DFT results

Eu-Pt-In compound EuPt4In [F-43m] by DFT-r2SCAN => Fermi-level DOS projected onto Eu 5d orbitals (per eV per Eu atom) 0.10, Fermi-level DOS projected onto Eu 4f orbitals (per eV per Eu atom) 1.61, Fermi-level DOS projected onto Pt 5d orbitals (per eV per Pt atom) 0.34, Fermi-level DOS projected onto In 5s orbitals (per eV per In atom) 0.053, Fermi-level DOS projected onto In 5p orbitals (per eV per In atom) 0.13
LaTiO2N [I212121] by DFT-r2SCAN => number of 5d electrons per lanthanum atom in filled states 1.2, DOS-weighted average of E − E_VBM over occupied La 5d states -3.26 eV, number of 4f electrons per lanthanum atom in filled states 0.2, DOS-weighted average of E − E_VBM over occupied La 4f states -2.18 eV, number of 3d electrons per titanium atom in filled states 2.0, DOS-weighted average of E − E_VBM over occupied Ti 3d states -3.39 eV
cerium cadmium iodide CeCdI6 [P-31m] by r2SCAN + spin-orbit coupling => VB spin splitting 0.00 meV, linear-in-k valence-band spin-splitting parameter 0.00 eV Å, CB spin splitting 0.00 meV, conduction-band spin-splitting coefficient α 0.00 eV Å
CaCrO2Br [C2/m] by r2SCAN+U => formation energy -2.50 eV atom⁻¹
C17H19IN2O [P-1] by DFT-HSE06 => calculated direct gap Eg^dir 3.02 eV, calculated Eg (with SOC) 2.99 eV, calculated SOC-corrected minimum direct gap 3.02 eV
C6H6N4O3Pb [P2_1/c] by r2SCAN + spin-orbit coupling => VB spin splitting 0.00 meV, linear-in-k valence-band spin-splitting parameter 0.00 eV Å, CB spin splitting 0.00 meV, conduction-band spin-splitting coefficient α 0.00 eV Å
KAgTiSe3 [P21/m] by r2SCAN+rVV10 => energy above the convex hull 28 meV atom⁻¹, cohesion energy 3.93 eV atom⁻¹, theoretical density 5.02 g/cc
CaMgNbO4F [C2/c] by DFT-HSE06 => calculated direct gap Eg^dir 6.35 eV, calculated Eg (with SOC) 6.35 eV
Nb-Be compound Nb2Be17 [R-3m] by DFT-r2SCAN => C11 358 GPa, C12 48.2 GPa, C13 25.2 GPa, C33 381 GPa, C44 160 GPa, C14 -11.2 GPa
thallium chloride TlCl2 [I4_1/a] by r2SCAN+rVV10 shifted to the HSE06 gap => refractive index extrapolated to infinite wavelength 1.97, clamped-ion dielectric permittivity ε(∞) 3.87, real part of the complex refractive index at 589 nm 2.07, birefringence Δn at long wavelengths 0.015, 589 nm birefringence 0.009, Abbe number Vd 11
scandium cobalt platinum carbide Sc2CoPtC [P4/mmm] by DFT-r2SCAN => average Bader charge of Sc 1.70 e, average Bader charge of Co 0.13 e, average Bader charge of Pt -1.82 e, average Bader charge of C -1.71 e
Ca-Co-Ga compound CaCo2Ga [P6_3/mmc] by DFT-r2SCAN => absolute value of eQV_zz/h at the cobalt nucleus 17.7 MHz, highest ν_NQR(Co) 3.79 MHz, electric field gradient Vzz at Ga 15.1 ×10²¹ V/m², asymmetry parameter of the electric field gradient at Ga 0.00, absolute value of eQV_zz/h at the gallium nucleus 62.3 MHz, highest ν_NQR(Ga) 31.1 MHz
YBi(PO4)2 [I-4m2] by r2SCAN shifted to the HSE06 gap + spin-orbit coupling => refractive index extrapolated to infinite wavelength 1.88, clamped-ion dielectric permittivity ε(∞) 3.52, real part of the complex refractive index at 589 nm 1.91, birefringence Δn at long wavelengths 0.085, 589 nm birefringence 0.087, Abbe number Vd 37
rubidium lithium vanadium selenide RbLi2VSe4 [I-42m] by r2SCAN+rVV10 => calculated direct gap Eg^dir 1.13 eV
lithium platinum silicide Li3Pt2Si [I4_1/amd] by DFT-r2SCAN => (ρλ)_max (worst transport axis) 24.0 ×10⁻¹⁶ Ω m²
Li5NI2 [Immm] by DFT-HSE06 => calculated direct gap Eg^dir 3.59 eV, calculated Eg (with SOC) 3.48 eV, calculated SOC-corrected minimum direct gap 3.58 eV
barium tungsten fluoride BaWF7 [P2_1/m] by r2SCAN+U => energy offset ΔE to the next same-spin valence band 0.00 eV
rhodium aluminum silicide Rh6Al5Si [Immm] by DFT-r2SCAN => Fermi-level DOS projected onto Rh 4d orbitals (per eV per Rh atom) 0.43, Fermi-level DOS projected onto Al 3p orbitals (per eV per Al atom) 0.17, Fermi-level DOS projected onto Si 3p orbitals (per eV per Si atom) 0.20
Ti-Nb-Mo compound Ti2Nb4Mo3 [P-3m1] by DFT-r2SCAN => formation energy -0.04 eV atom⁻¹
Sc-Zr-Al compound Sc3Zr3Al2 [Pmmm] by DFT-r2SCAN => formation energy -0.27 eV atom⁻¹
cobalt ruthenium tantalum selenide Co2RuTa4Se12 [C2/m] by r2SCAN+rVV10 => magnetization M 0.07 μ_B/atom
La-Ir compound La3Ir [Pnma] by DFT-r2SCAN (remark: elastically unstable) => C11 78.2 GPa, C12 21.8 GPa, C13 31.9 GPa, C22 51.9 GPa, C23 25.7 GPa, C33 55.7 GPa
SrAu3Ga4 [P4/mmm] by DFT-r2SCAN => CIELAB lightness L* 87, CIE a* 0.00, colour coordinate b* 6, colour coordinate C* (CIELAB) 6
yttrium platinum aluminum silicide Y2Pt4Al3Si [P-4m2] by DFT-r2SCAN => bulk modulus B0 148 GPa
cobalt titanium telluride CoTiTe2 [Cmce] by r2SCAN+rVV10 => D(EF) 0.21 per eV per atom
YScMg [Cmcm] by DFT-r2SCAN => Fermi-level DOS projected onto Y 4d orbitals (per eV per Y atom) 1.05, Fermi-level DOS projected onto Sc 3d orbitals (per eV per Sc atom) 0.84
barium nickel palladium germanide BaNiPdGe2 [I-4m2] by DFT-r2SCAN => real part of the dielectric function at 633 nm -4.7, imaginary dielectric function ε2(633 nm) 9.6
Pt-Cu-Ag compound Pt3CuAg2 [P-3m1] by DFT-r2SCAN => bulk modulus B0 191 GPa
niobium manganese arsenide Nb6MnAs2 [P-62m] by DFT-r2SCAN => volume dependence of the magnetic moment, ∂ln m/∂ln V 12.3, bulk modulus B 180 GPa
Cs2MnNp2Se6 [C2/m] by r2SCAN+rVV10 shifted to the HSE06 gap => refractive index extrapolated to infinite wavelength 2.36, clamped-ion dielectric permittivity ε(∞) 5.59, real part of the complex refractive index at 589 nm 2.46, birefringence Δn at long wavelengths 0.285, 589 nm birefringence 0.476, photon energy hν at the 1 per micron onset of direct absorption 1.88 eV
Sr2In2O5 [C2/m] by r2SCAN shifted to the HSE06 gap => refractive index extrapolated to infinite wavelength 1.94, clamped-ion dielectric permittivity ε(∞) 3.75, real part of the complex refractive index at 589 nm 1.98, birefringence Δn at long wavelengths 0.028, 589 nm birefringence 0.033, Abbe number Vd 25
Ca-Y-Ag-Al compound CaY2Ag2Al7 [R-3m] by DFT-r2SCAN => formation energy -0.47 eV atom⁻¹